Compound; System; Functional; Remark; Energy of the segregated solute minus that of the solute on a substitutional site in bulk NiAl [eV]
Si at a Ni site of the [-111] Σ7 (321) symmetric tilt grain boundary in NiAl with the CsCl structure; solute replacing Ni at 0.5 Å from the GB plane, coverage of 1 atom per 0.92 nm²; r²SCAN; not checked against measurements; -0.69